DFT results

Task: estimate the LAK with a full core hole on r2SCAN geometries result for an O atom (neighbours Zn at 1.90 Å (which has 4 O), Zn at 1.90 Å (4 O), Zn at 2.00 Å (4 O), Zn at 2.05 Å (4 O)) in non-crystalline In–Ga–Zn oxide with [In]:[Ga]:[Zn] = 5:1:6 (defect-free, quenched sample 6, 1 eV broadening, energy scale calibrated to ZnO's measured peak) (remark: not checked against measurements; a learned potential made the glass).
Answer: maximum cross-section σ_max of the 1st of 4 O K-edge absorption peaks 0.99 Mb, σ_abs at O K-edge peak 2 of 4 0.91 Mb, oxygen K-edge X-ray absorption cross section at peak 3 of 4 0.44 Mb and cross section at the 4th of 4 maxima in the O K-edge XANES 0.45 Mb

Task: estimate the HSE06 + transition-state theory with a kT/h prefactor result for a regular Si-O bond near the interface of nitrided SiO2 on Si(001) (0.9 Å into the amorphous SiO2 from interface 1, total charge 0, reaction: among the atoms of Si-O + H2O, a step that breaks O-H and forms Si-O and O-H) (remark: one path at one site in one model; a more direct path may be much lower; a higher saddle may be missing; the reactants have a lower arrangement; not checked against measurements).
Answer: log10 of the forward rate constant (s⁻¹) from the ZPE-corrected barrier at 125 °C -13.9 and log10 of the forward rate constant (s⁻¹) from the ZPE-corrected barrier at 400 °C -2.7

Q: What does HSE06 ΔSCF on r2SCAN+rVV10 geometries give for a C atom (in C2H7Cl2HfN2; bonded to 3 H and N; one of 2 alike) of the adsorbed product of the step O-HfCl3* + Me2NNH2 → O-HfCl2(NHNMe2)* + HCl (earlier: HfCl4 binds at O-H and loses Cl as HCl) on α-cristobalite SiO2(101) with 4.9 Q³ silanols/nm² (coverage 0.61 per nm²) (remark: its lab check passed, but had no case like this; the product may have lower forms)?
A: The C 1s binding energy (referenced to the vacuum level of the adsorbate-free surface, calibrated to one measured line) is 290.93 eV.

Q: What does non-spin-polarized r2SCAN+rVV10//rev-vdW-DF2 in VASP give for CH2CCH(CH2)O* + O* → CH2CH(O)CCH* + OH* on Ir(100) (remark: the same calculation in rev-vdW-DF2 missed its lab check; these minima needn't be the lowest)?
A: The forward Eb with the local minimum just ahead of the TS on the path as initial state is 0.707 eV and the reverse barrier height measured from the first local minimum past the saddle point is 0.211 eV.

Q: What does RPBE//rev-vdW-DF2 give for the reaction HCOOH* → COOH* + H* on Mo(321) precovered with 7.2 Cl per nm² (1.11 nm² cell) (remark: the barrier may be too high, as the path starts above the reactants' lowest state)?
A: The Ea of the reverse step, with the products adsorbed apart as the reference is 1.00 eV and the coverage-induced shift of the transition-state energy from its clean-surface value, both relative to the gas phase is 1.28 eV.

Task: estimate the HSE06 result for In on C's site next to a vacancy of C in C (space group Fd-3m) (in the lowest form on its migration path) (remark: depends on the cell's size; the same calculation in r2SCAN missed its lab check).
Answer: relaxation volume in charge state -2 with the Fermi level at the valence band maximum 11.0 Å³ and relaxation volume (charge state -2, electron reservoir at the CBM) 9.3 Å³

Q: What does HSE06 give for Mg incorporated on the Ge sublattice (Mg_Ge) in alpha-quartz germania (space group P3121, #152) (in its lowest form at each charge) (remark: a doubtful state; not checked against measurements)?
A: The hydrostatic strain-induced shift in formation energy for charge state q = 0 at ΔV/V = -1.5% is -22 meV, the hydrostatic strain-induced shift in formation energy for charge state q = 0 at ΔV/V = +1.5% is 23 meV, the ΔE_form (-2% biaxial strain, (001) plane, q = 0) is -138 meV, the ΔE_form (+2% biaxial strain, (001) plane, q = 0) is 143 meV, the strain-induced shift in formation energy for the lowest-energy defect orientation, uniaxial stress along [100], -1% strain, q = 0 is -122 meV and the strain-induced shift in formation energy for the lowest-energy defect orientation, uniaxial stress along [100], +1% strain, q = 0 is -57 meV.

Task: estimate the HISS result for an N vacancy near the h-BN/monolayer WSe2 interface (1.9 Å into the h-BN from interface 1) (remark: one site in one model; shallow levels aren't counted; includes a wider rearrangement of the stack).
Answer: most stable charge state from VBM to CBM of ML WSe2 1 e

Q: What does PBEsol on HSE06 geometries give for a Ca–N defect pair (Ca_Al–N_O) in alpha-aluminum oxide (charge +1, spin 1/2, about C1 symmetry, nucleus: O with 3 Al at 1.85 to 2.13 Å, 2.18 Å from the atom with the most spin) (remark: this charge is never the stable one)?
A: The ¹⁷O Fermi contact term is -78.7 MHz, the ¹⁷O dipolar hyperfine coupling T (A∥ = a_iso + 2T) is -42.3 MHz, the ¹⁷O CQ is 3.41 MHz and the Voronoi spin population of the atom is 0.263 electrons.

Q: What does r2SCAN+rVV10 give for one H2 molecule in glassy GeSe2 (at one cell's bottleneck, centred 2.21 Å from the nearest atom of the undisturbed glass, closest contact H to Se 2.72 Å) (remark: not checked against measurements; a learned potential made the glass)?
A: The Ea for permeation (highest transition state on the easiest route through the glass vs. the free gas) is 0.33 eV, the energy barrier for diffusion along the easiest path through the glass (highest point minus lowest-energy site) is 0.44 eV and the ΔZPE (permeation barrier) is 0.08 eV.

Q: What does r2SCAN ΔSCF on r2SCAN+rVV10 geometries give for a Ge atom (in GeH3; bonded to 3 H, and to 4 Cu of the surface) of reacted GeH4 (split into GeH3 (on Cu) and H (on Cu)) on pristine copper (100) substrate (coverage 0.99 per nm²) (remark: not checked against measurements; a 3p hole stands in for the 3d one; other products may be lower)?
A: The Ge 3d5/2 BE shift from Ge with 4 bonded H neighbors in GeH4 vapor (WF of the adsorbate-free surface added) is -2.67 eV, the germanium 3d5/2 chemical shift (initial-state part, relative to germanium bonded to 4 H in GeH4 vapour, after adding the work function of the surface without adsorbates) is 0.86 eV and the final-state (FS) term of the Ge 3d5/2 CLS (ref. Ge bound to 4 H in GeH4 gas, adsorbate-free surface WF added) is -3.53 eV.

Q: What does r2SCAN give for a Ga atom (bonded to 4 O; 3.27 Å from the defect) at an O vacancy with one H 2.2 Å away (charge -1; as H on metal; the missing O was bonded to 3 Ga; the metals nearest to the vacant site are Ga at 1.6 Å, Ga at 1.6 Å, Ga at 2.5 Å, Ga at 3.2 Å and Ga at 3.3 Å) in amorphous In-Ga-Zn oxide (In:Ga:Zn = 1:3:2) (remark: such values missed their lab check; a learned potential made the glass; metals trap two of the electrons, and in HSE06 such forms are almost never as stable as charge +1)?
A: The ⁷¹Ga quadrupolar coupling constant C_Q is 22.3 MHz and the asymmetry ηQ of the quadrupole coupling tensor is 0.83.